- La2NiSi [R3m], in the La2NiGa lattice: GGA-PBEsol density of states within about 0.2 eV of the Fermi level 0.633 states/eV per atom, mean Fermi velocity 2.754 10⁵ m/s, Drude plasma energy (mean over directions) 2.166 eV, Drude plasma energy (in the basal plane) 2.157 eV, Drude plasma energy (along c) 2.184 eV, resistivity times mean free path, ρλ (mean over directions) 34.37 10⁻¹⁶ Ω m²
- CdSn2As2 [R-3m]: r²SCAN+rVV10 density of states within about 0.2 eV of the Fermi level 0.262 states/eV per atom
- Sc2SbS [R-3m]: r²SCAN density of states within about 0.2 eV of the Fermi level 0.462 states/eV per atom, mean Fermi velocity 4.753 10⁵ m/s, Drude plasma energy (mean over directions) 3.854 eV, Drude plasma energy (in the basal plane) 4.203 eV, Drude plasma energy (along c) 3.036 eV, resistivity times mean free path, ρλ (mean over directions) 17.29 10⁻¹⁶ Ω m²
- TiNbVBi [I4/mmm]: r²SCAN+SOC density of states within about 0.2 eV of the Fermi level 0.716 states/eV per atom
- LiPtAl2 [Fm-3m]: GGA-PBEsol density of states within about 0.2 eV of the Fermi level 0.240 states/eV per atom, mean Fermi velocity 10.01 10⁵ m/s, shear modulus (Hill average) 68.64 GPa, Young's modulus (Hill average) 176.0 GPa, elastic constant C11 178.0 GPa, elastic constant C12 112.6 GPa
- AlB2-type VB2 [P6/mmm], applied [0001]–[1-100] shear of +3%: r²SCAN density of states within about 0.2 eV of the Fermi level 0.383 states/eV per atom, mean Fermi velocity 5.097 10⁵ m/s, energy relative to the unstrained cell 5.005 meV/atom, shear stress 6.984 GPa
- Nb2B [R3m]: rev-vdW-DF2 density of states within about 0.2 eV of the Fermi level 0.780 states/eV per atom
- GaAl3N3As [Pm], -0.8% strain applied along the [100] axis: r²SCAN+D4 density of states within about 0.2 eV of the Fermi level 0.041 states/eV per atom, energy relative to the unstrained cell 0.702 meV/atom, uniaxial stress, positive in tension -2.062 GPa
- Sr2AgO4 [I4/mmm]: HISS density of states within about 0.2 eV of the Fermi level 0.048 states/eV per atom
- IrPdCuAl [F-43m]: SCAN density of states within about 0.2 eV of the Fermi level 0.361 states/eV per atom, mean Fermi velocity 5.765 10⁵ m/s
- Ti6IrBi [Pm-3]: DFT-LDA density of states within about 0.2 eV of the Fermi level 1.148 states/eV per atom
- Ba2Al7Ge [P-4m2]: HSE density of states within about 0.2 eV of the Fermi level 0.176 states/eV per atom